First-principles data

GFN1-xTB (tight binding) predicts that Se4TiZr (I-4m2) (+4.5% biaxial strain parallel to (001), zero out-of-plane strain) has a mean density of states in a window of roughly ±0.2 eV centred on EF of 0.569 states/eV per atom, a strain energy of 49.61 meV/atom and an average in-plane stress (tensile positive) of 6.523 GPa.